First-principles data

Crystal & Symmetry & Functional & 400–700 nm absorption cross section per volume of a sphere in water in the small-particle limit [μm²/μm³] & 700–1350 nm absorption cross section per volume of a sphere in water in the small-particle limit [μm²/μm³] \\
\hline
Ca$_{2}$LaZn$_{4}$Si$_{4}$ & Immm & r2SCAN & 10 & 6.4 \\
ScZnInGa & Pmmm & r2SCAN & 12 & 3.5 \\
Y2Ni3CuSi4 & P-4m2 & r2SCAN & 20 & 7.6 \\
TiVW$_{6}$ & P4/mmm & r2SCAN & 12 & 4.5 \\